Calculated properties

We ran optB88-vdW on TiVS$_3$Se [No. 8] and found that its magnetic moment per atom is 0.17 Bohr magnetons per atom.